Q: What does r²SCAN give for gold interstitial in amorphous SiO₂ (charge state q = +2, electron chemical potential at midgap, average over the cells' most stable sites) (remark: not checked against measurements; a learned potential made the glass)?
A: The incorporation energy with respect to bulk Au is 6.92 eV and the solution energy relative to an isolated Au atom is 3.49 eV.

Task: estimate the PBEsol on r2SCAN geometries result for Y on Al's site in CuAl2 (space group I4/mcm) (rich limits set by the pure elements or spontaneous vacancies, ignoring other compounds) (remark: not checked against measurements).
Answer: defect formation energy of dissolved Y, Cu-rich chemical potentials, bulk Y reference -0.79 eV and defect formation energy of dissolved Y, Al-rich chemical potentials, bulk Y reference -0.53 eV

Task: estimate the PBEsol on rescaled r2SCAN geometries result for P trapped at a vacancy in W (space group Pm-3n) (the lowest of the inequivalent W sites, P next to 10 W, including the vacancy's formation, P taken from PH3 with release of H2) (remark: not checked against measurements).
Answer: E_sol (no ZPE) 0.62 eV and solution energy with zero-point vibrational energy (ZPVE) evaluated at the r2SCAN level 0.43 eV

Task: estimate the PBEsol on r2SCAN geometries result for Sc(Si) in Ni₂Si (dinickel silicide) (space group Pnma, orthorhombic) (remark: not checked against measurements).
Answer: solution energy of Sc relative to bulk Sc and bulk Si 0.80 eV

Q: What does RPBE on r2SCAN geometries give for Be on Al's site in AuAl2 (space group Fm-3m) (rich limits set by the pure elements or spontaneous vacancies, ignoring other compounds) (remark: not checked against measurements)?
A: The defect formation energy of dissolved Be, Au-rich chemical potentials, bulk Be reference is 0.23 eV and the defect formation energy of dissolved Be, Al-rich chemical potentials, bulk Be reference is 0.85 eV.

Q: What does PBEsol on r2SCAN geometries give for Be(Mo) in MoSi₂ (molybdenum disilicide) (space group I4/mmm, tetragonal) (remark: not checked against measurements; may not be converged with the cell's size)?
A: The solution energy of Be relative to bulk Be and bulk Mo is 3.87 eV.

Q: What does optB86b-vdW on r2SCAN geometries give for Ir(Ni) in Ni₂Al₃ (space group P3̄m1, trigonal) (remark: not checked against measurements)?
A: The solution energy of Ir relative to bulk Ir and bulk Ni is -0.36 eV.

Task: estimate the r²SCAN result for Tiᵢ in V₂AlC (vanadium aluminum carbide) (space group P6₃/mmc, hexagonal) (remark: not checked against measurements; it pushes an atom of V off its site).
Answer: heat of solution of Ti from bulk titanium 3.58 eV

Task: estimate the RPBE on r2SCAN geometries result for In(C) in Ti₂CN (space group I4₁/amd, tetragonal) (ordered phase of the alloy) (remark: not checked against measurements).
Answer: heat of solution of indium (references: bulk In, diamond-phase carbon) 8.32 eV

Task: estimate the DD-PBE0 on r2SCAN geometries result for an interstitial Mn atom in OSG (SiCOH) with two methyl groups per three Si atoms (charge state q = +2, electron chemical potential at midgap, average over the cells' most stable sites) (remark: not checked against measurements; the glass is a bond-switching model).
Answer: solution energy relative to an isolated Mn atom -1.52 eV

Task: estimate the PBEsol on r2SCAN geometries result for nickel interstitial in amorphous La₂O₃ (charge state q = +2, electron chemical potential at midgap, average over the cells' most stable sites) (remark: not checked against measurements; a learned potential made the glass; the glass settled further in some cells; this method may prefer other sites).
Answer: incorporation energy with respect to bulk Ni 1.18 eV and solution energy relative to an isolated Ni atom -4.28 eV

Q: What does r2SCAN+rVV10 on rescaled r2SCAN geometries give for one He atom captured by the Al monovacancy in OsAl (space group Pm3̄m, cubic) (He–vacancy complex with 7 Al and 7 Os neighbours plus one Os-on-Al antisite, vacancy formation included, μ_He = He gas, μ_Al = pure Al) (remark: not checked against measurements)?
A: The E_sol (no ZPE) is 5.00 eV and the solution energy with zero-point vibrational energy (ZPVE) evaluated at the r2SCAN level is 5.09 eV.

Task: estimate the r²SCAN result for In(Al) in Ti₂AlN (space group P6₃/mmc, hexagonal) (remark: not checked against measurements).
Answer: solution energy of In relative to bulk In and bulk Al 0.42 eV

Task: estimate the r2SCAN+rVV10 on rescaled r2SCAN geometries result for one Cl atom captured by the Zr monovacancy in ZrB₂ (zirconium diboride) (space group P6/mmm, hexagonal) (Cl coordinated by 4 B and 2 Zr, vacancy formation energy included, Cl from HCl releasing H₂, removed Zr referenced to elemental Zr) (remark: not checked against measurements).
Answer: E_sol (no ZPE) 9.92 eV and solution energy with zero-point vibrational energy (ZPVE) evaluated at the r2SCAN level 9.92 eV

Task: estimate the RPBE on rescaled r2SCAN geometries result for O trapped at a vacancy of N in Ta4N5 (space group I4/m) (the lowest of the inequivalent N sites, O next to 5 Ta and 1 N, including the vacancy's formation, O taken from H2O with release of H2, removed N referred to the pure element) (remark: not checked against measurements).
Answer: E_sol (no ZPE) 1.04 eV and solution energy with zero-point vibrational energy (ZPVE) evaluated at the r2SCAN level 0.82 eV

Task: estimate the r²SCAN result for O trapped at a vacancy of Hf in HfB2 (space group P6/mmm) (O next to 1 B, including the vacancy's formation, O taken from H2O with release of H2, removed Hf referred to the pure element) (remark: not checked against measurements).
Answer: E_sol (no ZPE) 7.28 eV and heat of solution with zero-point correction 7.07 eV